Simulation summary

DFT-r2SCAN gives a neutral In vacancy in La2PdInO6 [P21/c] (In-rich) a defect formation energy of 2.5 eV.
DFT-r2SCAN gives the point defect V_Ta⁰ in weberite-type TaLa3O7 [Cmcm] (tantalum chemical potential at its upper limit) an unrelaxed formation energy E_f of 19.73 eV and a change in net magnetic moment of 3 μ_B.
r2SCAN with HSE06 band edges gives the point defect Pm_Cd in ordered Cd0.2Zn0.8S [P3m1] (site 1a: 0 0 0) (remark: 4f levels left out) a (+/0) defect level above the top of the valence band of 2.52 eV and a (+/0) defect level below the bottom of the conduction band of 0.05 eV.
DFT-HSE06 predicts that the point defect V_Sb in 6H-perovskite MgBa3Sb2O9 has a (0/−) defect level above the top of the valence band of 1.59 eV, a (0/−) defect level below the bottom of the conduction band of 3.23 eV, a (−/2−) defect level above the top of the valence band of 2.74 eV, a (−/2−) defect level below the bottom of the conduction band of 2.07 eV, a (2−/5−) defect level above the top of the valence band of 2.80 eV and a (2−/5−) defect level below the bottom of the conduction band of 2.02 eV.
DFT-r2SCAN gives the (110) surface of NaZn13-type Cu13La (Cu termination above 2 Cu) a work function Φ of 4.3 eV.
DFT-r2SCAN gives the (114) surface of Bi2TbO4Br [P4/mmm] (BiO2 termination above TbBr) a surface formation energy of 0.8 J/m2.
DFT-r2SCAN predicts that the (10-10) surface of NiAs-type TiSe (Se termination above 2 Ti) has a mean in-plane tensile surface stress of 0.1 N/m.
DFT-r2SCAN predicts that the (100) surface of ScAg2Al [Fm-3m] (ending in half a plane of Ag over ScAl) has a work function Φ of 4.0 eV.
PBE0 gives La on Hf's site next to Sr on Hf's site in HfO2 [Pca21] (remark: the host may rearrange around La_Hf–Sr_Hf(0)) a (0/−) defect level above the top of the valence band of 1.32 eV.
r2SCAN+U gives MoP2O7 [Pa-3] a distance between the nearest phosphorus and oxygen atoms of 1.51 Å and a distance between the nearest molybdenum and oxygen atoms of 2.00 Å.
r2SCAN+rVV10 predicts that InIrBa6 [C2/m] has a formation energy per atom of -0.2 eV per atom.
r2SCAN with HSE06 band edges predicts that the point defect V_Bi in MgBi2O4 [C2/m] has a 300 K emission peak width (FWHM) for capture of a CBM electron by the -2 charge state of 0.62 eV.